Calculations on Rb3Na(CO3)2 (P-3m1, #164) with r2SCAN+SOC yield a r2SCAN+SOC band gap of 3.97 eV. Calculations on C21H17AsO (P21, #4) with r2SCAN+SOC yield a r2SCAN+SOC band gap of 2.61 eV. With r2SCAN+SOC, we obtain for Na2PtBr4 (I4/mmm) a r2SCAN+SOC band gap of 1.52 eV. With r2SCAN+SOC, we obtain for CaAgBiSe3 (P21/m, #11) a r2SCAN+SOC band gap of 0.64 eV. With r2SCAN+SOC, we obtain for NaPd2S3 (P-3m1, #164) a r2SCAN+SOC band gap of 0.92 eV. With r2SCAN+SOC, we obtain for TaTeBr9 (P21/m, #11) a r2SCAN+SOC band gap of 2.10 eV. Calculations on Cs2SrCaCl6 (Fm-3m, #225) with r2SCAN+SOC yield a r2SCAN+SOC band gap of 6.01 eV. Calculations on Rb3CuSe2 (R-3c, #167) with r2SCAN+SOC yield a r2SCAN+SOC band gap of 2.08 eV. Calculations on C6H10Cl2N2 (C2/c, #15) with r2SCAN+SOC yield a r2SCAN+SOC band gap of 4.50 eV. With r2SCAN+SOC, we obtain for In3VO7 (Cmcm, #63) a r2SCAN+SOC band gap of 1.72 eV. Calculations on C10H14CdN4O4 (P-1, #2) with r2SCAN+SOC yield a r2SCAN+SOC band gap of 4.88 eV. With r2SCAN+SOC, we obtain for YTeI (Pmmn, #59) a r2SCAN+SOC band gap of 1.46 eV. With r2SCAN+SOC, we obtain for (C6H10N2)(ClO4)2 (P-1, #2) a r2SCAN+SOC band gap of 4.87 eV. With r2SCAN+SOC, we obtain for C13H11Cl2NO2S (P-1, #2) a r2SCAN+SOC band gap of 3.51 eV. With r2SCAN+SOC, we obtain for α-FeP4 (P21/c, #14) a r2SCAN+SOC band gap of 1.23 eV. Measurements on it find a band gap of 0.32 eV (monoclinic, 300 K, thermal gap, twice the resistivity activation energy, resistivity vs temperature). With r2SCAN+SOC, we obtain for C6H7NS (P-1) a r2SCAN+SOC band gap of 2.48 eV. With r2SCAN+SOC, we obtain for HgAu2Te2 (C2/m, #12) a r2SCAN+SOC band gap of 0.13 eV. With r2SCAN+SOC, we obtain for TlCdScF6 (Imma, #74) a r2SCAN+SOC band gap of 4.94 eV. With r2SCAN+SOC, we obtain for NH4CsCl2 (I41/amd, #141) a r2SCAN+SOC band gap of 5.01 eV. Calculations on K2Mg3Br8 (C2/m, #12) with r2SCAN+SOC yield a r2SCAN+SOC band gap of 4.71 eV. Calculations on TlHCl2 (I4/mcm) with r2SCAN+SOC yield a r2SCAN+SOC band gap of 2.80 eV. Calculations on SrBi(BF4)F6 (P21/c) with r2SCAN+SOC yield a r2SCAN+SOC band gap of 3.52 eV. With r2SCAN+SOC, we obtain for Tl2TaSCl5 (I4mm, #107) a r2SCAN+SOC band gap of 2.26 eV. Calculations on C17H16BrNO (P21, #4) with r2SCAN+SOC yield a r2SCAN+SOC band gap of 2.62 eV.